An O atom (bonded to 2 In and 1 Zn; 3.55 Å from the defect) at an O vacancy (charge +2; the missing O was bonded to 2 Ga and 2 Zn; nearest metals Ga at 2.1 Å, Zn at 2.2 Å, Zn at 2.3 Å, Ga at 2.3 Å and In at 3.4 Å) in a-InGaZnO4 obtained at a quenching rate of 3 K ps⁻¹ was studied in r2SCAN (remark: not checked against measurements; a learned potential made the glass; without the cell's charged background, about 0.2 eV higher per unit of positive charge; with the core hole its sign may differ), where its ΔEB(O 1s, initial state) with respect to the pristine-film O average equals -0.16 eV and its initial-state ΔBE(O 1s) vs. the same atom without the defect equals -0.19 eV.